Calculated properties

Bi on Al's site in ScAl7N8 (Cm) (an ordered alloy, on the 2a site with 4 N neighbours at a mean 1.91 Å) was studied in G0W0@r2SCAN + r2SCAN relaxation energies (remark: spin-orbit coupling matters here, and is left out; the host's gap may be too narrow; not converged with the cell's size; not checked against measurements), where its charge-state transition level (2+/+) referenced to the VBM equals 1.88 eV, its charge-state transition level (+/0) referenced to the VBM equals 2.46 eV, its charge-state transition level (0/-) referenced to the VBM equals 4.58 eV and its charge-state transition level (-/2-) referenced to the VBM equals 4.80 eV. Ti(N(CH3)2)2Cl2 adsorbed on Al-terminated γ-TiAl(110) precovered with 7.3 Cl per nm² (in-plane cell area 1.37 nm²) was studied in optB88-vdW//rev-vdW-DF2 (remark: the same calculation in rev-vdW-DF2 missed its lab check on clean surfaces; the surface itself rearranges; the layer rearranges into a lower form than its reference; the layer has a lower arrangement that the search missed; the search may have missed a lower arrangement of the layer; may include a further rebuilding of the surface; the layer is metastable; it binds differently on the clean surface), where its adsorption energy penalty vs. the clean surface (positive = weaker binding) equals 1.28 eV. the initial complex formed between RuOF$_4$ and H$_2$O$_2$ in the gas phase before protolytic cleavage to RuO(OOH)F$_3$ and HF (spin multiplicity 1) was studied in r2SCAN-D4//ωB97X-D3(BJ) (ωB97X-V for some structures) (remark: not checked against measurements), where its ΔH_298 with respect to the isolated reactants equals -54.9 kJ mol⁻¹. decomposition of adsorbed Ir(CH$_2$CHCH)(CO)$_3$ to adsorbed Ir(CO)$_3$ and adsorbed CH$_2$CHCH on the Ir(100) surface was studied in r2SCAN+rVV10//rev-vdW-DF2 (remark: this method puts whole depositions too far uphill), where its reaction energy for separately adsorbed reactants and products equals -0.52 eV.